DFT results

At the DFT-r2SCAN level, the point defect Vac_Ta⁰ in C2 Ta3 (R-3m, No. 166) (site 3a at 0 0 0, Ta-rich) shows a formation enthalpy of 4.09 eV. According to DFT-r2SCAN, the point defect Vac_Ba⁰ in Au3 Ba8 Rh2 (C2/m, No. 12) (site 4i at 0.37 0 0.28, Ba-rich) has a formation enthalpy of 1.75 eV.